Simulation summary

Formula  Symmetry  Case  Theory  Remark  Result
Pd<sub>8</sub>Cr(110) slab  I4/mmm, #139  film 11.6 angstroms in thickness  DFT (r2SCAN)  not the ground state  density of states within about 0.2 eV of the Fermi energy 1.399 states/eV per atom; spin polarization P close to the Fermi level 38.83 %; max. atomic spin moment m<sub>s</sub> 3.226 μB
HfFeMnSi<sub>2</sub>(100) slab  I-4m2, #119  film 7.4 angstroms in thickness  DFT (r2SCAN)  -  density of states within about 0.2 eV of the Fermi energy 0.676 states/eV per atom; spin polarization P close to the Fermi level 10.80 %; max. atomic spin moment m<sub>s</sub> 3.467 μB
CaTaGe  P4/nmm  (101) surface, 3.6 Å film  hybrid DFT (HSE06)  -  density of states within about 0.2 eV of the Fermi energy 0.682 states/eV per atom
Al<sub>5</sub>Co<sub>4</sub>Ru(110) slab  P4/mmm, #123  film 8.1 angstroms in thickness  r²SCAN+rVV10  -  density of states within about 0.2 eV of the Fermi energy 0.699 states/eV per atom
Co<sub>4</sub>Mn(110) slab  I4/m, #87  film 7.7 angstroms in thickness  DFT (r2SCAN)  -  density of states within about 0.2 eV of the Fermi energy 0.751 states/eV per atom; spin polarization P close to the Fermi level -59.18 %; max. atomic spin moment m<sub>s</sub> 3.575 μB
RhLaSi<sub>2</sub>(001) slab  Cmcm, #63  film 6.3 angstroms in thickness  HSE12s+SOC  -  density of states within about 0.2 eV of the Fermi energy 0.368 states/eV per atom
Sc4TiSb5  -  (001) film, about 14 Å thick ({100} on the underlying cubic axes), with Zr for the outermost Sc  DFT-LDA  -  density of states within about 0.2 eV of the Fermi energy 0.722 states/eV per atom
MnFeS3  P21/m  (010) surface, 4.8 Å film  DFT-LDA  doubtful  density of states within about 0.2 eV of the Fermi energy 0.566 states/eV per atom; spin polarization P close to the Fermi level -14.07 %; max. atomic spin moment m<sub>s</sub> 1.780 μB
Al<sub>4</sub>GaPt(110) slab  I4<sub>1</sub>/amd, #141  film 4.2 angstroms in thickness  TASK  -  density of states within about 0.2 eV of the Fermi energy 0.344 states/eV per atom
CuFe<sub>2</sub>Zr<sub>3</sub>  P4/mmm, #123  -  r²SCAN+rVV10  -  density of states within about 0.2 eV of the Fermi energy 0.546 states/eV per atom
AuRh<sub>2</sub>La<sub>2</sub>(110) slab  Cmmm, #65  film 3.8 angstroms in thickness  DFT (PBEsol)  -  density of states within about 0.2 eV of the Fermi energy 0.659 states/eV per atom
FeTaZr<sub>2</sub>(110) slab  P4mm, #99  film 4.4 angstroms in thickness  DFT (r2SCAN)  -  density of states within about 0.2 eV of the Fermi energy 0.964 states/eV per atom; spin polarization P close to the Fermi level -0.26 %; max. atomic spin moment m<sub>s</sub> 1.912 μB
Au<sub>8</sub>Ir  I4/mmm, #139  -  DFT (r2SCAN)  -  density of states within about 0.2 eV of the Fermi energy 0.494 states/eV per atom
In<sub>3</sub>RuY<sub>3</sub>Ge<sub>2</sub>(10-10) slab  P-62m, #189  film 6.3 angstroms in thickness  DFT-LDA  -  density of states within about 0.2 eV of the Fermi energy 0.629 states/eV per atom
ScCo6Ge6  P6/mmm  (10-11) surface, 3.8 Å film  DFT (PBEsol)  -  density of states within about 0.2 eV of the Fermi energy 0.811 states/eV per atom
V2Ni3  Cmcm  (001) surface, 8.2 Å film  v2-sregTM  -  density of states within about 0.2 eV of the Fermi energy 1.095 states/eV per atom; spin polarization P close to the Fermi level 10.30 %; max. atomic spin moment m<sub>s</sub> 0.718 μB
TaSr<sub>2</sub>O<sub>4</sub>  I4/mmm, #139  -  N12  -  density of states within about 0.2 eV of the Fermi energy 0.385 states/eV per atom
Pd<sub>4</sub>RhTi<sub>5</sub>(110) slab  P4/mmm, #123  film 8.0 angstroms in thickness  r²SCAN+D3(BJ)  -  density of states within about 0.2 eV of the Fermi energy 1.327 states/eV per atom
Zn<sub>3</sub>LaSi(100) slab  I4mm, #107  film 8.3 angstroms in thickness  BEEF-vdW  -  density of states within about 0.2 eV of the Fermi energy 0.635 states/eV per atom
AlCu<sub>5</sub>AgPt(11-20) slab  R3m, #160  film 6.2 angstroms in thickness  hybrid DFT (HSE06)  doubtful  density of states within about 0.2 eV of the Fermi energy 0.279 states/eV per atom
Zn<sub>2</sub>PtCo(110) slab  Fm-3m, #225  film 8.3 angstroms in thickness  HSE03  -  density of states within about 0.2 eV of the Fermi energy 0.294 states/eV per atom; max. atomic spin moment m<sub>s</sub> 1.950 μB
CrW  -  (001) surface slab, around 12 angstroms thick, outermost tungsten swapped out for molybdenum  hybrid DFT (HSE06)  -  density of states within about 0.2 eV of the Fermi energy 0.543 states/eV per atom
Ni<sub>3</sub>P (trinickel phosphide)  -  (001) surface slab, around 10 angstroms thick, outermost nickel swapped out for platinum  HISS  -  density of states within about 0.2 eV of the Fermi energy 0.293 states/eV per atom
RhLa<sub>2</sub>As<sub>2</sub>(11-20) slab  P6<sub>3</sub>/mmc, #194  film 8.5 angstroms in thickness  r²SCAN+SOC  -  density of states within about 0.2 eV of the Fermi energy 0.676 states/eV per atom
ZnPdRhY(110) slab  F-43m, #216  film 11.4 angstroms in thickness  r²SCAN+D3(BJ)-ATM  -  density of states within about 0.2 eV of the Fermi energy 0.407 states/eV per atom
CuAg<sub>9</sub>  C2/m, #12  -  r²SCAN+D3(BJ)-ATM  -  density of states within about 0.2 eV of the Fermi energy 0.262 states/eV per atom
Ni<sub>2</sub>La<sub>3</sub>Ge<sub>2</sub>  Immm, #71  -  r²SCAN+rVV10  -  density of states within about 0.2 eV of the Fermi energy 0.764 states/eV per atom
Sc<sub>4</sub>CNO<sub>2</sub>  I4/mmm, #139  -  DFT (r2SCAN)  -  density of states within about 0.2 eV of the Fermi energy 0.182 states/eV per atom
TiHfSi(010) slab  Pnma, #62  film 5.5 angstroms in thickness  r²SCAN+SOC  -  density of states within about 0.2 eV of the Fermi energy 0.955 states/eV per atom
Sn<sub>4</sub>Cu(100) slab  P4/nbm, #125  film 12.6 angstroms in thickness  MS0  doubtful: the cells may differ in a second way, such as a distortion that only some of them made, so their differences needn't come from the stated change  density of states within about 0.2 eV of the Fermi energy 0.413 states/eV per atom
Cu<sub>2</sub>Ag<sub>2</sub>Co<sub>3</sub>(100) slab  I4mm, #107  film 6.6 angstroms in thickness  DFT (r2SCAN)  -  density of states within about 0.2 eV of the Fermi energy 0.667 states/eV per atom; spin polarization P close to the Fermi level -60.68 %; max. atomic spin moment m<sub>s</sub> 2.087 μB
InSc<sub>3</sub>Mg(010) slab  Cmcm, #63  film 10.3 angstroms in thickness  DFT (r2SCAN)  -  density of states within about 0.2 eV of the Fermi energy 1.290 states/eV per atom